Simulation summary

DFT (r2SCAN) predicts that Cu$_7$GeZn$_4$ (space group P-1) has a Cu 3d orbital occupancy per atom of 9.8, a centre of gravity of the occupied Cu 3d states with respect to the Fermi energy of -3.45 eV, a Zn 3d orbital occupancy per atom of 10, a centre of gravity of the occupied Zn 3d states with respect to the Fermi energy of -7.90 eV, a Ge 4s orbital occupancy per atom of 1.6 and a centre of gravity of the occupied Ge 4s states with respect to the Fermi energy of -9.24 eV.
r2SCAN+rVV10 gives C$_7$H$_7$N$_5$O$_2$S (space group P-1) a N 2p orbital occupancy per atom of 3.3, an occupied N 2p band centre relative to the VBM of -4.57 eV, a S 3p orbital occupancy per atom of 1.6 and an occupied S 3p band centre relative to the VBM of -6.97 eV.
DFT (r2SCAN) gives CeRhPbH₂ (space group P6₃/mmc) a Ce 5d orbital occupancy per atom of 1.9, a centre of gravity of the occupied Ce 5d states with respect to the Fermi energy of -2.94 eV, a Ce 4f orbital occupancy per atom of 1.2, a centre of gravity of the occupied Ce 4f states with respect to the Fermi energy of -0.48 eV, a Rh 4d orbital occupancy per atom of 8.4 and a centre of gravity of the occupied Rh 4d states with respect to the Fermi energy of -2.60 eV.
r2SCAN+rVV10 predicts that C$_2$H$_8$N$_5$O$_3$P (space group P2$_1$/c) has a C 2p orbital occupancy per atom of 1.9, an occupied C 2p band centre relative to the VBM of -7.25 eV, a H 1s orbital occupancy per atom of 0.5, an occupied H 1s band centre relative to the VBM of -8.08 eV, a P 3p orbital occupancy per atom of 1.5 and an occupied P 3p band centre relative to the VBM of -6.78 eV.
DFT (r2SCAN) gives In$_2$Ir$_2$Sr (space group P2$_1$/m) an Ir 5d orbital occupancy per atom of 8.2, a centre of gravity of the occupied Ir 5d states with respect to the Fermi energy of -2.27 eV, an In 5s orbital occupancy per atom of 1.3, a centre of gravity of the occupied In 5s states with respect to the Fermi energy of -5.87 eV, an In 5p orbital occupancy per atom of 2.1 and a centre of gravity of the occupied In 5p states with respect to the Fermi energy of -3.03 eV.
r2SCAN+rVV10 gives C20H15I2NO (space group P-1) a C 2p orbital occupancy per atom of 2.8, an occupied C 2p band centre relative to the VBM of -4.44 eV, a H 1s orbital occupancy per atom of 0.7, an occupied H 1s band centre relative to the VBM of -5.38 eV, an O 2p orbital occupancy per atom of 4.6 and an occupied O 2p band centre relative to the VBM of -3.02 eV.
DFT (r2SCAN) predicts that Ca2MnPt3Si4 (space group P-4m2) has a Mn 3d orbital occupancy per atom of 5.7, a centre of gravity of the occupied Mn 3d states with respect to the Fermi energy of -2.85 eV, a Pt 5d orbital occupancy per atom of 9.0, a centre of gravity of the occupied Pt 5d states with respect to the Fermi energy of -4.42 eV, a Si 3p orbital occupancy per atom of 3.2 and a centre of gravity of the occupied Si 3p states with respect to the Fermi energy of -3.71 eV.
r2SCAN+rVV10 predicts that C$_{14}$H$_{12}$N$_2$O$_4$ (space group P-1) has a C 2p orbital occupancy per atom of 2.6, an occupied C 2p band centre relative to the VBM of -4.72 eV, a H 1s orbital occupancy per atom of 0.6, an occupied H 1s band centre relative to the VBM of -5.22 eV, an O 2p orbital occupancy per atom of 4.6 and an occupied O 2p band centre relative to the VBM of -4.30 eV.
r2SCAN+rVV10 gives C$_{19}$H$_{13}$ClF$_2$N$_2$O$_2$ (space group P-1) a C 2p orbital occupancy per atom of 2.7, an occupied C 2p band centre relative to the VBM of -5.54 eV, a H 1s orbital occupancy per atom of 0.7, an occupied H 1s band centre relative to the VBM of -6.43 eV, an O 2p orbital occupancy per atom of 4.4 and an occupied O 2p band centre relative to the VBM of -4.15 eV.
r2SCAN+rVV10 gives Ce$_2$K$_3$Se$_6$Zr (space group C2/m) a Se 4p orbital occupancy per atom of 4.8 and an occupied Se 4p band centre relative to the VBM of -3.41 eV.
DFT (r2SCAN) gives Ge$_3$In$_3$La$_2$ (space group Pmmm) a La 5d orbital occupancy per atom of 2.4, a centre of gravity of the occupied La 5d states with respect to the Fermi energy of -2.65 eV, a La 4f orbital occupancy per atom of 0.2, a centre of gravity of the occupied La 4f states with respect to the Fermi energy of -1.29 eV, an In 5s orbital occupancy per atom of 1.2 and a centre of gravity of the occupied In 5s states with respect to the Fermi energy of -5.15 eV.
DFT (r2SCAN) predicts that CuPdSr$_3$ (space group P2$_1$/m) has a Pd 4d orbital occupancy per atom of 9.7, a centre of gravity of the occupied Pd 4d states with respect to the Fermi energy of -2.87 eV, a Cu 3d orbital occupancy per atom of 9.9 and a centre of gravity of the occupied Cu 3d states with respect to the Fermi energy of -2.79 eV.
DFT (r2SCAN) gives Au$_4$Cu$_8$Ge (space group Pmm2) a Ge 4p orbital occupancy per atom of 3.1 and a centre of gravity of the occupied Ge 4p states with respect to the Fermi energy of -3.30 eV.
r2SCAN+rVV10 predicts that Ba$_3$P$_4$Sb$_2$Sr$_3$ (space group P-62m) has a P 3p orbital occupancy per atom of 4.5 and an occupied P 3p band centre relative to the VBM of -1.97 eV.
r2SCAN+rVV10 gives K2HgSnTe4 (space group I-42m) a Sn 5p orbital occupancy per atom of 2.3, a Te 5s orbital occupancy per atom of 1.8, an occupied Te 5s band centre relative to the VBM of -10.33 eV, a Te 5p orbital occupancy per atom of 4.7 and an occupied Te 5p band centre relative to the VBM of -1.57 eV.
DFT (r2SCAN) predicts that GeO$_4$Sn (space group I4$_1$md) has a Sn 5s orbital occupancy per atom of 0.6, an occupied Sn 5s band centre relative to the VBM of -7.01 eV, a Sn 5p orbital occupancy per atom of 0.9, an occupied Sn 5p band centre relative to the VBM of -4.29 eV, a Ge 4s orbital occupancy per atom of 0.6 and an occupied Ge 4s band centre relative to the VBM of -8.10 eV.
DFT (r2SCAN) gives Li7VN4 (space group P42/nmc) a V 3d orbital occupancy per atom of 3.3, an occupied V 3d band centre relative to the VBM of -2.68 eV, a N 2p orbital occupancy per atom of 4.6 and an occupied N 2p band centre relative to the VBM of -1.93 eV.
r2SCAN+rVV10 predicts that F$_3$GeK (space group P2$_1$/m) has a K 3p orbital occupancy per atom of 6.0, an occupied K 3p band centre relative to the VBM of -11.62 eV, a Ge 4s orbital occupancy per atom of 1.5, an occupied Ge 4s band centre relative to the VBM of -4.23 eV, a Ge 4p orbital occupancy per atom of 1.1 and an occupied Ge 4p band centre relative to the VBM of -3.33 eV.
DFT (r2SCAN) predicts that Y5In3 (space group P63/mcm) has an Y 4d orbital occupancy per atom of 1.9, a centre of gravity of the occupied Y 4d states with respect to the Fermi energy of -1.14 eV, an In 5s orbital occupancy per atom of 1.2, a centre of gravity of the occupied In 5s states with respect to the Fermi energy of -5.34 eV, an In 5p orbital occupancy per atom of 2.6 and a centre of gravity of the occupied In 5p states with respect to the Fermi energy of -1.25 eV.
r2SCAN+rVV10 gives C$_{12}$H$_{18}$Cl$_2$N$_2$PdS (space group P-1) a C 2p orbital occupancy per atom of 2.9, an occupied C 2p band centre relative to the VBM of -5.01 eV, a S 3p orbital occupancy per atom of 3.8, an occupied S 3p band centre relative to the VBM of -3.93 eV, a Cl 3p orbital occupancy per atom of 5.5 and an occupied Cl 3p band centre relative to the VBM of -1.62 eV.
r2SCAN+rVV10 predicts that Ag$_2$BiGeSe$_4$ (space group Pmn2$_1$) has an Ag 4d orbital occupancy per atom of 9.8, a centre of gravity of the occupied Ag 4d states with respect to the Fermi energy of -4.48 eV, a Bi 6s orbital occupancy per atom of 2.0, a centre of gravity of the occupied Bi 6s states with respect to the Fermi energy of -11.29 eV, a Bi 6p orbital occupancy per atom of 2.6 and a centre of gravity of the occupied Bi 6p states with respect to the Fermi energy of -3.60 eV.
r2SCAN+rVV10 predicts that gamma-diindium trisulfide has an In 5s orbital occupancy per atom of 0.9, an occupied In 5s band centre relative to the VBM of -5.66 eV, an In 5p orbital occupancy per atom of 1.5, a S 3p orbital occupancy per atom of 4.6 and an occupied S 3p band centre relative to the VBM of -2.01 eV.
DFT (r2SCAN) gives As$_2$GeZr$_3$ (space group Immm) a Zr 4d orbital occupancy per atom of 3.0, a centre of gravity of the occupied Zr 4d states with respect to the Fermi energy of -3.17 eV, a Ge 4s orbital occupancy per atom of 1.4, a centre of gravity of the occupied Ge 4s states with respect to the Fermi energy of -9.23 eV, a Ge 4p orbital occupancy per atom of 3.1 and a centre of gravity of the occupied Ge 4p states with respect to the Fermi energy of -2.92 eV.
DFT (r2SCAN) predicts that FeRhPdPt (space group I-4m2) has a Pt 5d orbital occupancy per atom of 9.0 and a centre of gravity of the occupied Pt 5d states with respect to the Fermi energy of -3.58 eV.
DFT (r2SCAN) gives Al$_4$CrLa (space group Pmma) an Al 3p orbital occupancy per atom of 2.1 and a centre of gravity of the occupied Al 3p states with respect to the Fermi energy of -3.13 eV.
DFT (r2SCAN) gives Zr5Rh (space group P4/mmm) a Zr 4d orbital occupancy per atom of 3.1, a centre of gravity of the occupied Zr 4d states with respect to the Fermi energy of -1.54 eV, a Rh 4d orbital occupancy per atom of 8.3 and a centre of gravity of the occupied Rh 4d states with respect to the Fermi energy of -3.06 eV.
r2SCAN+rVV10 gives Ba$_2$HfS$_6$Zr (space group Fm-3m) a Ba 5p orbital occupancy per atom of 6.0, an occupied Ba 5p band centre relative to the VBM of -12.84 eV, a Hf 5d orbital occupancy per atom of 2.8, a Zr 4d orbital occupancy per atom of 2.7, a S 3p orbital occupancy per atom of 4.9 and an occupied S 3p band centre relative to the VBM of -2.37 eV.
DFT (r2SCAN) gives Pt$_4$Si$_3$TiY$_2$ (space group P-4m2) a Si 3p orbital occupancy per atom of 3.0 and a centre of gravity of the occupied Si 3p states with respect to the Fermi energy of -4.01 eV.
DFT (r2SCAN) predicts that lanthanum tetraphosphate (space group C2/c) has a La 5d orbital occupancy per atom of 1.0, an occupied La 5d band centre relative to the VBM of -3.41 eV, a La 4f orbital occupancy per atom of 0.2, an occupied La 4f band centre relative to the VBM of -2.23 eV, a P 3p orbital occupancy per atom of 1.1 and an occupied P 3p band centre relative to the VBM of -5.48 eV.
DFT (r2SCAN) gives In$_2$LaPb (space group P4/mmm) an In 5p orbital occupancy per atom of 1.8, a centre of gravity of the occupied In 5p states with respect to the Fermi energy of -2.51 eV, a Pb 6s orbital occupancy per atom of 1.5, a centre of gravity of the occupied Pb 6s states with respect to the Fermi energy of -8.52 eV, a Pb 6p orbital occupancy per atom of 2.3 and a centre of gravity of the occupied Pb 6p states with respect to the Fermi energy of -2.43 eV.
DFT (r2SCAN) predicts that CCo$_2$FeSc (space group P4/mmm) has a Sc 3d orbital occupancy per atom of 1.9, a centre of gravity of the occupied Sc 3d states with respect to the Fermi energy of -2.25 eV, a Fe 3d orbital occupancy per atom of 6.8, a centre of gravity of the occupied Fe 3d states with respect to the Fermi energy of -2.14 eV, a Co 3d orbital occupancy per atom of 7.8 and a centre of gravity of the occupied Co 3d states with respect to the Fermi energy of -2.08 eV.
DFT (r2SCAN) gives GeNb$_2$O$_6$ (space group C2/c) an O 2p orbital occupancy per atom of 4.8 and an occupied O 2p band centre relative to the VBM of -3.54 eV.